Calculated properties

initially bare amorphous InGaZnO4, after adsorbing 6.0 HCl per nm², 1.16 nm² cell; r2SCAN+rVV10 (remark: a rebuilt layer, which a real surface needn't reach; one patch of a glass that a learned potential made); ΔV_vac relative to the unmodified surface, referenced to the bulk-like potential in the slab interior 0.30 eV
a rearranged form of bare β-Ga2O3(010), after adsorbing 2.9 H per nm², 1.37 nm² cell; RPBE//r2SCAN+rVV10 (remark: a rebuilt layer, which a real surface needn't reach); ΔV_vac relative to the unmodified surface, referenced to the bulk-like potential in the slab interior -0.83 eV
F-adsorbed AlN(10-10) (θ = 19.4 F/nm², initially adsorbate-free surface), 0.93 nm² supercell; r2SCAN+rVV10 (remark: a rebuilt layer, which a real surface needn't reach); ΔV_vac relative to the unmodified surface, referenced to the bulk-like potential in the slab interior 2.28 eV
originally adsorbate-free (101) facet of anatase TiO2 after an uptake of 7.8 HBr per nm², 1.16 nm² supercell; r2SCAN+rVV10 (remark: a rebuilt layer, which a real surface needn't reach); ΔV_vac relative to the unmodified surface, referenced to the bulk-like potential in the slab interior 1.02 eV
a rearranged form of amorphous Al2O3 with OH, after replacing 0.9 OH per nm² by Cl, 1.11 nm² cell; rev-vdW-DF2//r2SCAN+rVV10 (remark: one patch of a glass that a learned potential made); ΔV_vac relative to the unmodified surface, referenced to the bulk-like potential in the slab interior 0.30 eV
4H-SiC(0001), with one H on each top Si atom, after adsorbing 24.4 O per nm², 0.98 nm² cell; HSE06//r2SCAN+rVV10 (remark: a rebuilt layer, which a real surface needn't reach; on the hexagonally stacked one of this polytype's two terraces; r2SCAN+rVV10 missed its lab check on level shifts); ΔV_vac relative to the unmodified surface, referenced to the bulk-like potential in the slab interior -0.40 eV
initially unpassivated, dimerized silicon (100) in the buckled p(2×2) structure, after taking up 6.8 HCl per nm² by adsorption, 1.18 nm² supercell; RPBE//r2SCAN+rVV10 (remark: a rebuilt layer, which a real surface needn't reach; r2SCAN+rVV10 missed its lab check on level shifts); ΔV_vac relative to the unmodified surface, referenced to the bulk-like potential in the slab interior 0.43 eV
initially unpassivated, dimerized germanium (100) in the buckled p(2×2) structure, after taking up 6.3 HBr per nm² by adsorption, 1.28 nm² supercell; HSE06//r2SCAN+rVV10 (remark: a rebuilt layer, which a real surface needn't reach; r2SCAN+rVV10 missed its lab check on level shifts); ΔV_vac relative to the unmodified surface, referenced to the bulk-like potential in the slab interior 1.02 eV